DFT results

a single Au adatom on Al(100) by r²SCAN+rVV10 => nearest Al neighbor distance in the transition-state geometry of the most favorable hop 2.41 Å, h_TS of the easiest hop (zero at the clean surface's outermost atom) 1.75 Å, abs(m_s) of the adatom from Hirshfeld partitioning, saddle point of the lowest-barrier hop 0.00 μB
gas-phase dissociative ionization e⁻ + NbO(OH)(OiPr)2 → Nb(OH)(OiPr)2⁺ + O + 2 e⁻ by ωB97M-V//ωB97X-D3(BJ) (remark: not checked against measurements) => thermochemical reaction threshold ΔE(0 K) 13.32 eV